Simulation summary

Crystal, Space group, System, Method, Remark, Quadrupole coupling eQVzz/h of ⁶³Cu [MHz]
ZnO, -, "V_{O}-Cu_{Zn}, charge +2, spin 1/2, about Cs symmetry, nucleus: Cu with 3 O at 1.85 to 1.89 Å, part of the defect and with the most spin", r2SCAN on HSE06 geometries, not checked against measurements, 17.0
alpha-quartz SiO2, #154, "Cu_{Si} defect, charge -2, spin 1/2, about C2 symmetry, nucleus: Cu with 4 O at 1.87 to 1.93 Å, part of the defect and with the most spin", r2SCAN on HSE06 geometries, not checked against measurements, 114